Calculated properties

Task: estimate the DFT-r2SCAN result for N-decorated O vacancy near the interface of amorphous SiO₂ on amorphous InGaZnO₄ (depth in a-InGaZnO₄ = 1.3 Å, relative to interface 1) (remark: one site in one model; a lower structure may be missing; the passivant doesn't stay bonded at the defect; includes a wider rearrangement of the stack; an unsure charge correction; not checked against measurements).
Answer: binding energy (positive if bound) relative to a free N atom (Fermi level at the VBM of amorphous InGaZnO4) 3.17 eV

Q: What does HISS give for N-decorated O vacancy near the interface of amorphous Al₂O₃ on amorphous SiO₂ (depth in a-Al₂O₃ = 0.6 Å, relative to interface 1) (remark: one site in one model; includes a wider rearrangement of the stack; not checked against measurements)?
A: The binding energy (positive if bound) relative to a free N atom (Fermi level at the CBM of amorphous Al2O3) is 7.28 eV.

Q: What does DFT-HSE06 give for N-decorated O vacancy near the interface of amorphous HfO₂ on amorphous InGaZn₄O₇ (depth in a-HfO₂ = 1.0 Å, relative to interface 1) (remark: one site in one model; the defect moves or rebonds away from this site; a lower structure may be missing; includes a wider rearrangement of the stack; not checked against measurements)?
A: The binding energy (positive if bound) relative to a free N atom (charge +2 before and after) is 1.55 eV.

Task: estimate the HISS result for N-decorated O vacancy near the interface of amorphous Al₂O₃ on amorphous InGaZn₄O₇ (depth in a-Al₂O₃ = 0.4 Å, relative to interface 2) (remark: one site in one model; not checked against measurements).
Answer: binding energy (positive if bound) relative to a free N atom (charge +1 before and after) 4.53 eV and binding energy (positive if bound) relative to a free N atom (charge 0 before and after) 5.37 eV

Task: estimate the DFT-r2SCAN result for an O vacancy with added N near the interface of amorphous HfO2 on amorphous In3GaZn2O8 (0.0 Å into the amorphous HfO2 from interface 2) (remark: one site in one model; includes a wider rearrangement of the stack; a lower structure may be missing; not checked against measurements).
Answer: binding energy (positive if bound) relative to a free N atom (charge +2 before and after) 2.29 eV, binding energy (positive if bound) relative to a free N atom (Fermi level at the VBM of amorphous In3GaZn2O8) 3.00 eV, binding energy (positive if bound) relative to a free N atom (Fermi level at mid-gap of amorphous In3GaZn2O8) 2.29 eV and binding energy (positive if bound) relative to a free N atom (Fermi level at the CBM of amorphous In3GaZn2O8) 2.50 eV